Calculated properties

At the DFT (PBE) level, Li₃LaCSe (space group P3m1, trigonal) (remark: without LO-TO splitting) shows a maximum zone-center phonon frequency (no LO-TO splitting) of 498 cm^-1.
At the DFT (PBEsol) level, the (100) surface of LiBGeO4 (space group I-4) (11.3 Å film) shows a mean nearest-neighbour (NN) spacing of 1.574 angstrom, a z_max − z_min of the slab's atomic positions of 10.37 angstrom and a minimum atomic pair distance r_min of 1.439 angstrom.
At the PBE+D3(BJ) level, a two-dimensional structure of Hf₃S₅Se (space group Cm, monoclinic) (1-layer-thick film) shows a formation energy of -1.5 eV per atom.
At the r2SCAN meta-GGA level, a (1 0 0)-oriented KHg₂ surface (space group Imma, orthorhombic) (slab thickness = 7.6 Å) shows an E_vac − E_F of 2.9 eV.
According to PET-OMat-S (machine-learned potential), a (112̄0)-oriented NiAs-type PdSb surface (slab thickness = 8.1 Å) has a specific surface energy of 0.6 J/m².
At the DFT (PBE) level, ε-FeSi-type NiSi shows a N(E_F) of 0.314 states/eV per atom.
According to DFT (PBE), Au on the Pd site (site 1 of 2) in NaPd₃ (space group I4/mmm, tetragonal) (sublattice concentration 1/24) (remark: doubtful) has a mean density of states in a window of roughly ±0.4 eV centred on E_F of 0.867 states/eV per atom.
At the PET-OMAD-S (machine-learned potential) level, CsRbMg₂Cl₆ (space group P6̄m2, hexagonal) shows a largest normal-mode wavenumber at the simulation cell's Brillouin-zone center of 382.7 cm^-1.
According to DFT (PBEsol), a (1 1 0)-oriented MgZrRuGa surface (space group F4̄3m, cubic) (slab thickness = 6.8 Å) has a mean nearest-neighbour (NN) spacing of 2.702 angstrom, a z_max − z_min of the slab's atomic positions of 4.785 angstrom and a minimum atomic pair distance r_min of 2.584 angstrom.
According to r2SCANh, O on the N site (site 4 of 4) in Ga₅AlN₆ (space group R3, rhombohedral) (16.7% O-doped) (remark: doubtful) has a total magnetic moment per cell of 0.111 μB and a max. atomic spin moment m_s of 0.013 μB.
At the DFT (PBEsol) level, orthorhombic PdGe shows a formation energy of -0.5 eV per atom.
At the PET-MAD-S 1.6 (machine-learned potential) level, a (112̄0)-oriented HgSnNP surface (space group P3m1, trigonal) (slab thickness = 7.9 Å) shows a specific surface energy of 0.5 J/m².
According to DFT (PBEsol), a (0 1 0)-oriented Al₄AsSb₃ surface (space group Cm, monoclinic) (slab thickness = 8.6 Å) has a mean nearest-neighbour (NN) spacing of 2.557 angstrom, a z_max − z_min of the slab's atomic positions of 7.228 angstrom and a minimum atomic pair distance r_min of 2.441 angstrom.
At the DFT (PBEsol) level, the (11-20) surface of NbGeCSi (space group P3m1) (3.7 Å film) shows a mean nearest-neighbour (NN) spacing of 2.046 angstrom, a z_max − z_min of the slab's atomic positions of 2.932 angstrom and a minimum atomic pair distance r_min of 1.879 angstrom.
According to DFT-LDA, Hg₂AsI (space group R3m, rhombohedral) has a formation energy of -0.2 eV per atom.
At the DFT-LDA level, Mg2Cd2HgSSe4 (space group Pm) shows a computed band gap of 0.3 eV.
According to r2SCAN meta-GGA, a slab model of the (112̄0) surface of SrCd₂Sb₂ (around 9 Å in thickness) has an electron affinity of 3.1 eV.
According to DFT-LDA, a (0 1 0)-oriented Ga₃AlAs₄ surface (space group Cm, monoclinic) (slab thickness = 7.9 Å) has an electron affinity of 4.1 eV.
According to DFT (PBEsol), SnPbSi4Ge6 (space group P1) has a density of 5.064 g/cc, a mean nearest-neighbour (NN) spacing of 2.432 angstrom, a unit cell dimension a of 7.046 angstrom, a unit cell dimension b of 7.059 angstrom, a c lattice constant of 7.065 angstrom and a mean nearest-neighbour (NN) distance of tin for a coordination number of 4 of 2.612 angstrom.
At the DFT (PBEsol) level, a (1 1 0)-oriented modified-fluorite RuO₂ surface (slab thickness = 5.1 Å) shows a mean density of states in a window of roughly ±0.2 eV centred on E_F of 0.622 states/eV per atom.
At the DFT-LDA level, Si on the P site (site 2 of 2) in In₃P₂As (space group P3m1, trigonal) (sublattice concentration 1/8) shows a computed occupied-unoccupied gap of 0.000 eV.
At the rev-vdW-DF2 level, As on the Se site (next to 3 Sb) in GeSb₂Se₄ (space group R3m, rhombohedral) (sublattice concentration 1/16) shows a unit cell dimension a of 3.999 angstrom, a c lattice constant of 38.81 angstrom, a ⟨d_NN⟩ (dopant site, 3-fold coordination) of 2.758 angstrom and a relative change in volume per atom of -1.422 %.
According to DFT (PBEsol), a neutral Pt vacancy in PtS (space group P42/mmc) (under -0.75% of biaxial strain in the (001) plane, 32-atom cell, S-rich) has an E_f of 1.1 eV.
According to LAK, O on the N site (next to 1 Hf and 5 Ti) in Hf₂Ti₃N₅ (space group I4/mmm, tetragonal) (20% O-doped) has a mean density of states in a window of roughly ±0.4 eV centred on E_F of 0.412 states/eV per atom.